r2SCAN on HSE06 geometries gives Zn incorporated on the Sn sublattice paired with N incorporated on the O sublattice in rutile tin(IV) oxide (charge 0, spin 1/2, about C1 symmetry, nucleus: O with 3 Sn at 2.05 to 2.08 Å, 2.8 Å from the atom with the most spin) a ¹⁷O quadrupole coupling constant of 6.13 MHz and a net spin within the atom's Voronoi cell of 0.030 electrons. r2SCAN on HSE06 geometries gives Hf incorporated on the Zr sublattice paired with C incorporated on the O sublattice in monoclinic zirconium oxide (charge -1, spin 1/2, on the O site with 4 Zr at a mean 2.21 Å, about C1 symmetry, nucleus: O with 2 Zr at 2.05 to 2.06 Å and 1 Hf at 2.16 Å, 2.95 Å from the atom with the most spin) (remark: this charge is never the stable one) a ¹⁷O quadrupole coupling constant of -0.53 MHz and a net spin within the atom's Voronoi cell of 0.023 electrons. r2SCAN on HSE06 geometries predicts that a missing O atom paired with Ti incorporated on the Hf sublattice in ferroelectric orthorhombic hafnium dioxide (charge +1, spin 1/2, on the O site with 4 Hf at a mean 2.18 Å, about C1 symmetry, nucleus: O with 3 Hf at 2.09 to 2.32 Å and 1 Ti at 2.23 Å, 2.23 Å from the atom with the most spin) (remark: the electron may be partly the host's own) has a ¹⁷O quadrupole coupling constant of 1.07 MHz and a net spin within the atom's Voronoi cell of 0.024 electrons. DD-PBE0 on HSE06 geometries predicts that Zr incorporated on the Al sublattice paired with Ca incorporated on the Al sublattice in sapphire (aluminium oxide) (charge -1, spin 1/2, about C3 symmetry, nucleus: O with 3 Al at 1.82 to 1.97 Å and 1 Zr at 2.08 Å, 2.08 Å from the atom with the most spin, mean of 3 alike) (remark: the sign means little, as η is near 1) has a ¹⁷O quadrupole coupling constant of 2.71 MHz. r2SCAN on HSE06 geometries predicts that Al on Si's site next to interstitial Li in alpha-quartz SiO2 in P3221 (charge -1, spin 1/2, about C1 symmetry, nucleus: O with 2 Si at 1.60 to 1.67 Å, 1.67 Å from the atom with the most spin) (remark: this charge is never the stable one) has a ¹⁷O quadrupole coupling constant of -4.68 MHz and a net spin within the atom's Voronoi cell of 0.112 electrons. PBEsol on HSE06 geometries predicts that Co on Hf's site in HfSiO4 in I41/amd (charge +1, spin 3, about C1 symmetry, nucleus: O with 1 Si at 1.63 Å, 1 Co at 1.97 Å and 1 Hf at 2.25 Å, 1.97 Å from the atom with the most spin) (remark: a lower, rearranged state exists; the ground state is unsure; the sign means little, as η is near 1) has a ¹⁷O quadrupole coupling constant of -2.74 MHz. PBEsol on HSE06 geometries predicts that W on Hf's site in HfZrO4 in Pc (polar orthorhombic phase, Hf and Zr in alternate (001) planes, charge -1, spin 3/2, about C1 symmetry, nucleus: O with 1 Hf at 2.03 Å and 2 Zr at 2.03 to 2.14 Å, 2.8 Å from the atom with the most spin) (remark: the sign means little, as η is near 1) has a ¹⁷O quadrupole coupling constant of 0.85 MHz. r2SCAN on HSE06 geometries gives La on Zr's site next to La on Zr's site in ZrSiO4 in I41/amd (charge +2, spin 2, about C2 symmetry, nucleus: O with 1 Si at 1.65 Å and 2 Zr at 2.20 to 2.30 Å, 2.3 Å from the atom with the most spin, mean of 2 alike) (remark: the defect's images may have set the spin's place) a ¹⁷O quadrupole coupling constant of 3.29 MHz and a net spin within the atom's Voronoi cell of 0.284 electrons.